Compound & Space group & Method & Excess of the least direct gap over the band gap by DD-r2SCANH [eV] \\
\hline
orthorhombic CsTlCaO$_{3}$ & Cmcm & DD-r²SCANH with spin-orbit coupling & 0.18 \\
rhombohedral Sc$_{6}$WO$_{12}$ & R$\bar{3}$ & DD-r²SCANH with spin-orbit coupling & 0.06 \\
cubic BaSc$_{2}$Se$_{4}$ & Fd$\bar{3}$m & DD-r²SCANH with spin-orbit coupling & 0.14 \\
tetragonal KAgO & I4/mmm & DD-r²SCANH with spin-orbit coupling & 0.03 \\
monoclinic InSbO$_{4}$ & P2/c & DD-r²SCANH with spin-orbit coupling & 0.09 \\
Ba2ZnS3 & Pnma & DD-r²SCANH with spin-orbit coupling & 0.00 \\
Ti3Sn7O20 & Cmmm & DD-r²SCANH with spin-orbit coupling & 0.00 \\
rhombohedral PbMg(CO$_{3}$)$_{2}$ & R$\bar{3}$ & DD-r²SCANH with spin-orbit coupling & 0.10 \\